1. hydrolytic Si–N scission by the acid H<sub>3</sub>O⁺(aq) in a Si(NH<sub>2</sub>)F<sub>2</sub>-NH<sub>2</sub> cluster representing silicon nitride, 1 M etchant, 3 more waters treated explicitly, associative channel: PBE0-D3(BJ)/SMD//B3LYP-D4 (remark: this method missed its lab check; another path, with a much lower barrier, may be taken instead; ωB97M-V's Si-N barriers are far below those from measured etch rates) activation free energy at 25 °C (largest rise from the reactants or any earlier minimum) 59.8 kJ mol⁻¹, log10 k (Eyring, per bond, k in s⁻¹, 25 °C, 1 M etchant) 2.3
2. the aqueous cleavage of the Si-Sn bond of Si(OH)3-SnH3 (a cluster model of SiGeSn) by F⁻, 3 further explicit waters, etchant at 1 mol/L, associative path: LC-ωPBE-D3(BJ)/SMD//B3LYP-D4 (remark: this method missed its lab check) activation free energy at 25 °C (largest rise from the reactants or any earlier minimum) 43.0 kJ mol⁻¹, log10 k (Eyring, per bond, k in s⁻¹, 25 °C, 1 M etchant) 5.3
3. aqueous cleavage of the Ti-N bond of Ti(OOH)(OH)2-NHTi(OH)3 (a cluster model of titanium nitride in peroxide) by water, 3 extra explicit H2O, pure water, hydrolysis reaction: LC-ωPBE-D3(BJ)/SMD//B3LYP-D4 (remark: this method missed its lab check; the metal has fewer neighbors than in many solids, so may react far more easily than its film; the metal may hold too few waters; ωB97M-V's barriers on metals are below measured ones; forms with a further bridge, which can be much lower, were left out) activation free energy at 25 °C (largest rise from the reactants or any earlier minimum) 29.6 kJ mol⁻¹, log10 of the per-bond transition state theory rate in s⁻¹ at 25 °C in pure H2O 7.6
4. Si–N bond scission in aqueous Si(NH<sub>2</sub>)<sub>3</sub>-NHSi(CH<sub>3</sub>)<sub>3</sub>, a molecular model of SiCN, by H2O with the aid of H<sub>3</sub>PO<sub>4</sub>, 3 additional explicit water molecules, 1 M etchant, associative mechanism, second alternative to the lowest pathway found: r2SCAN-D4/SMD//B3LYP-D4 (remark: this method missed its lab check; ωB97M-V's Si-N barriers are far below those from measured etch rates) activation free energy at 25 °C (largest rise from the reactants or any earlier minimum) 91.7 kJ mol⁻¹
5. NH<sub>4</sub>⁺-assisted cleavage by F⁻ of the Si–O bond in a Si(OH)<sub>3</sub>-OSiH<sub>3</sub> cluster representing SiO<sub>2</sub> in water, with 3 extra water molecules treated explicitly, 1 mol L⁻¹ preassembled etchant, via an associative pathway: LC-ωPBE-D3(BJ)/SMD//B3LYP-D4 (remark: this method missed its lab check) activation free energy at 25 °C (largest rise from the reactants or any earlier minimum) 68.1 kJ mol⁻¹, base-10 logarithm of the per-bond Eyring rate in s⁻¹ at 25 °C and a pre-associated etchant concentration of 1 mol L⁻¹ 0.9
6. F⁻ pathway for Si–O cleavage of the SiO_xN_y model cluster Si(NHSiH<sub>3</sub>)<sub>2</sub>(OH)-OSiH<sub>3</sub> in water, 1 M etchant, 3 more waters treated explicitly, associative channel: ωB97M-V/C-PCM//B3LYP-D4 (remark: this method missed its lab check) activation free energy at 25 °C (largest rise from the reactants or any earlier minimum) 63.2 kJ mol⁻¹, log10 k (Eyring, per bond, k in s⁻¹, 25 °C, 1 M etchant) 1.7
7. Si–N bond cleavage by aqueous NH<sub>2</sub>O⁻ in the silicon nitride cluster model Si(NH<sub>2</sub>)<sub>2</sub>(OH)-NHSiH<sub>3</sub>, 1 M etchant, 3 more waters treated explicitly, associative channel: ωB97M-V/SMD//B3LYP-D4 (remark: this method missed its lab check; ωB97M-V's Si-N barriers are far below those from measured etch rates) activation free energy at 25 °C (largest rise from the reactants or any earlier minimum) 59.9 kJ mol⁻¹, log10 k (Eyring, per bond, k in s⁻¹, 25 °C, 1 M etchant) 2.3, log_10 of the per-bond second-order Eyring rate constant (M⁻¹ s⁻¹) at 25 °C in the dilute limit 4.2
8. reaction of the HF<sub>2</sub>⁻ anion with Sc(OH)F(H<sub>2</sub>O)–OSc(OH)<sub>2</sub>(H<sub>2</sub>O) (model compound for Sc<sub>2</sub>O<sub>3</sub>) that cleaves the Sc–O linkage in water, 3 addl. explicit H2O, 1 M etchant, alt. path (not lowest found), ligand association at the metal first: r2SCAN-D4/SMD//B3LYP-D4 (remark: this method missed its lab check; the metal has fewer neighbors than in many solids, so may react far more easily than its film; the metal may hold too few waters; ωB97M-V's barriers on metals are below measured ones; forms with a further bridge, which can be much lower, were left out) activation free energy at 25 °C (largest rise from the reactants or any earlier minimum) 47.2 kJ mol⁻¹